Task: estimate the TASK result for V_O defect in the interface region of a-HfO2 on a-InGaZn4O7 (layer: amorphous HfO2, distance from interface 2: 3.1 Å, bonded atoms: 3 Hf + 1 Zn) (remark: one site in one model; shallow levels aren't counted; a nearby site is lower; a lower state of another sort isn't counted; a lower structure may be missing).
Answer: q for E_VBM ≤ E_F ≤ E_CBM in a-InGaZn4O7 2 e

Task: estimate the hybrid DFT (HSE06) result for oxygen vacancy with incorporated hydrogen near the interface between amorphous Al2O3 and the amorphous InGaZn4O7 beneath it (depth in a-InGaZn4O7 = 0.2 Å, relative to interface 2) (remark: one site in one model; shallow levels aren't counted; the passivant doesn't stay bonded at the defect; includes a wider rearrangement of the stack).
Answer: q for E_VBM ≤ E_F ≤ E_CBM in a-InGaZn4O7 3 e